DFT results

Calculations on a configurationally random alloy of V0.5Mn0.5B (space group #63) with DFT (r2SCAN) yield a mean abs. μ_spin in V spheres of 0.11 μB and a mean abs. μ_spin in Mn spheres of 2.22 μB.
Calculations on a configurationally random alloy of Zn(V0.25Cr0.75)2O4 (space group #227) with r2SCAN+U yield a mean abs. μ_spin in Cr spheres of 2.43 μB and a mean abs. μ_spin in V spheres of 1.51 μB.